Compound & Symmetry & Method & Result \\
\hline
YBiMoO6 & P-31c & r2SCAN & 4d-projected electron count per Y site in the occupied bands 1.1; Y 4d-band center vs. VBM (occupied states) -3.74 eV; 6s-projected electron count per Bi site in the occupied bands 1.8; Bi 6s-band center vs. VBM (occupied states) -8.74 eV; 6p-projected electron count per Bi site in the occupied bands 1.2; Bi 6p-band center vs. VBM (occupied states) -4.61 eV \\
indium hafnium telluride InHfTe2 & P-3m1 & r2SCAN+rVV10 & 5s-projected electron count per In site in the occupied bands 1.8; centroid of the occupied In 5s PDOS (EF = 0) -4.36 eV; 5p-projected electron count per In site in the occupied bands 1.2; 5d-projected electron count per Hf site in the occupied bands 3.0; 5s-projected electron count per Te site in the occupied bands 1.7; centroid of the occupied Te 5s PDOS (EF = 0) -12.01 eV \\